Formula & Case & Functional & Remark & IR intensity per cell with the field normal to the surface [km/mol] \\
\hline
(101)-oriented alpha-cristobalite SiO2 with 4.9 Q3 Si-OH surface sites per nm² & band of the bend of OH bonded to Si (mixed with the Si-O stretch of OH bonded to Si; motion of the slab's own bonds; the higher in wavenumber of 2 such; 2 modes per cell) at the reacting site before the step O-SiMe3* + Sn(NMe2)4 → O-Sn(NMe2)3* + SiMe3(NMe2) (earlier: SiMe3(NMe2) binds at O-H and loses NMe2 as HNMe2), lateral cell size 1.6 nm² & PBEsol & not checked against measurements & 19 \\